Simulation summary

Q: What does r2SCAN give for V<sub>2</sub>Se<sub>3</sub> (P-1, triclinic) (remark: not the ground state)?
A: The cell volume per atom is 20.1 Å³/atom.

Q: What does PBEsol+DMFT give for L10 FePt (P4/mmm)?
A: The calculated E<sub>g</sub> is 0.00 eV.